formula & case & method & remark & result \\
\hline
bcc molybdenum (110) junction containing 12.5 sulfur atoms per square nanometre at the interface & bottom-to-top order, close-packed directions parallel & r²SCAN & an idealized interface & mean net atomic charge of interlayer S (Bader analysis) -0.91 e; nearest-neighbour S–Mo spacing (minimum) 2.35 angstrom \\
7 S atoms/nm² at the interface between MnP-type NiSi(010) and MnP-type NiSi(010) & bottom-to-top order, close-packed directions parallel & r²SCAN & an idealized interface & mean net atomic charge of interlayer S (Bader analysis) -1.15 e; nearest-neighbour S–Si spacing (minimum) 2.26 angstrom; nearest-neighbour S–Ni spacing (minimum) 2.26 angstrom \\